amorphous mixed oxide of indium, gallium and zinc in the atomic proportions 4:1:1, O atom (bonded to 3 In; 2.58 Å from the defect) at interstitial H (charge +1; as a hydroxyl; nearest metals In at 2.6 Å, In at 2.6 Å, In at 2.7 Å, In at 3.2 Å and In at 3.5 Å)
functional: DFT-r2SCAN
remark: such values missed their lab check; a learned potential made the glass; the structure isn't a minimum in HSE06
¹⁷O quadrupole coupling constant (C_Q): 4.34 MHz
ηQ: 0.10

amorphous In-Ga-Zn oxide (In:Ga:Zn = 2:1:2), O atom (neighbours Zn at 1.99 Å (which has 4 O), Zn at 1.99 Å (4 O), In at 2.16 Å (5 O), In at 2.26 Å (6 O); 2.7 Å from the defect) at interstitial H (charge 0; as H on metal; nearest metals Zn at 1.7 Å, In at 2.0 Å, Zn at 3.1 Å, In at 3.2 Å and Ga at 3.3 Å)
functional: HSE06 on r2SCAN geometries
remark: a learned potential made the glass; the structure isn't a minimum in HSE06; this form is never the stable one in HSE06
isotropic ¹⁷O hyperfine constant a_iso: -21.6 MHz
smallest-magnitude principal value of the ¹⁷O hyperfine tensor: -7.7 MHz
principal value of A(¹⁷O) with the second-largest magnitude: -7.9 MHz
principal ¹⁷O hyperfine coupling constant of largest magnitude: -49.1 MHz

bare TiN(100) surface, MoO2Cl2 adsorbed on a full inhibitor layer of benzenethiol (bound by PhSH → C6H5S* + ½ H2; 2.8 per nm²), 1.78 nm² cell, gas at 10 Pa
functional: transition-state theory on r2SCAN+rVV10
remark: not checked against measurements; with estimated vibrations
base-10 logarithm of the equilibrium fractional coverage of the intact adsorbate at 400 °C, without reactions: -3.8

isolated neutral Kr–Rb diatomic system, lowest electronic state found, relative to the separate atoms
functional: scalar-relativistic ωB97M-V
remark: not checked against measurements
interatomic potential at 0.7 Å: 676.6 eV
interatomic potential at 0.8 Å: 425.2 eV
interatomic potential at 0.9 Å: 282.6 eV
interatomic potential at 1 Å: 193.7 eV
interatomic potential at 1.1 Å: 134.7 eV
interatomic potential at 1.2 Å: 95.59 eV

zinc-blende Ge0.5Si0.5, Y-on-Ge substitution
functional: r2SCAN with HSE06 band edges
remark: not converged with the cell's size; this method missed its lab check on levels
0–0 transition energy for electron capture starting from charge state 0: 0.77 eV
structural relaxation energy after a defect of charge 0 captures an electron: 0.20 eV
average phonon energy ⟨ħω⟩ for electron trapping at a defect of charge 0: 22 meV
lower bound on the Huang–Rhys factor S for electron capture in charge state 0: 9.4
classical electron capture barrier for charge state 0: 0.39 eV
photoluminescence linewidth at 300 K for recombination of a conduction-band electron with the defect in charge state 0: 0.25 eV

surface reaction CH3C(O)CHO* + O* ⟶ CH3C(O)CO* + OH* on the Cu(111) slab
functional: RPBE//rev-vdW-DF2
remark: not checked against measurements
energy of reaction with all species adsorbed separately: -0.23 eV

the reaction Rh(CH2CHCHCH2)Cp(g) + 19/2 O2(g) → Rh(s) + 9 CO2(g) + 9/2 H2(g) + H2O(g)
functional: ωB97M-V with measured sublimation enthalpies
remark: this method missed its lab check
ΔHr at 298 K: -41.19 eV

Zr3Al [Pm-3m], (110) top surface, current along [001], single crystal with fully diffuse surfaces
functional: r2SCAN + a Boltzmann size-effect model
remark: not checked against measurements; its bulk resistivity comes from a calculation that missed its lab check
ρ(295 K) of a square wire, w = h = 5 nm: 67.1 micro-ohm cm
ρ(295 K) of a square wire, w = h = 10 nm: 50.7 micro-ohm cm
ρ(295 K) of a square wire, w = h = 20 nm: 42.9 micro-ohm cm

InGaZnO4 (amorphous, low density, 5.53 g/cm³), In atom (bonded to 5 O at 2.06 to 2.32 Å), defect-free, quenched sample 1
functional: HSE06 on r2SCAN geometries
remark: such values missed their lab check, which had only other elements; a learned potential made the glass
C_Q(¹¹⁵In): -320 MHz

beta-Si3N4 [P63/m], Si on N's site, charge +2, spin 1/2, on the N site with 3 Si at a mean 1.73 Å, about C1 symmetry, nucleus: Si with 1 N at 1.88 Å and 3 Si at 2.21 to 2.33 Å, part of the defect and with the most spin
functional: DD-PBE0 on HSE06 geometries
remark: the isotropic part lacks core polarization
²⁹Si Fermi contact term: 20.6 MHz
b(²⁹Si) (A∥ = a + 2b): -59.2 MHz

the gas-phase reaction SnCl3(NHtBu) → SnCl3 + NHtBu
functional: a collision-limit estimate on PBE0-D3(BJ)
remark: not checked against measurements
log10 of an upper bound on the high-pressure rate constant in s⁻¹ at 200 °C: -9.5
log10 of an upper bound on the high-pressure rate constant in s⁻¹ at 300 °C: -4.3
log10 of an upper bound on the high-pressure rate constant in s⁻¹ at 400 °C: -0.7

pristine (-111) facet of m-ZrO2, surface O atom (bonded to H and 2 Zr; 0.1 Å above the adsorbate-free surface's top heavy atom) beside reacted hexafluoroacetylacetone (enol) (split into C5HF6O2 (on Zr) and H (on O)), coverage 0.75 per nm²
functional: r2SCAN+rVV10
remark: other products may be lower
O-H bond distance: 0.97 angstrom
minimum bond distance r_min(O–Zr): 2.18 angstrom
longest O–Zr bond length: 2.21 angstrom